First-principles data

| crystal | case | method | Hirshfeld charge of the Pb atom (in the sixth atomic layer) [e] | Hirshfeld charge of the Pb atom (in the ninth atomic layer) [e] |
|---|---|---|---|---|
| H-covered Si(001)-2×1, strained by −3.0% in its plane | neutral Pb atom on Si's site, 2.22 nm² cell | r2SCAN+rVV10 | 0.08 | 0.08 |